DFT results

| Crystal | Case | Functional | Remark | Core-level C 1s binding energy (from the vacuum level of the adsorbate-free surface, calibrated to one measured line) [eV] |
|---|---|---|---|---|
| amorphous SiO2 with 4.1 OH per nm² | C atom (in a molecule with no bond to the surface; bonded to H, 2 C and Zr; one of 5 alike) of intact adsorbed ZrCp(NMe2)3, coverage 0.69 per nm² | r2SCAN ΔSCF on r2SCAN+rVV10 geometries | its lab check passed, but had no case like this; one small patch, and a learned potential made the glass; the surface is metastable, as it has a lower form; at best metastable, as a reacted form is lower | 290.51 |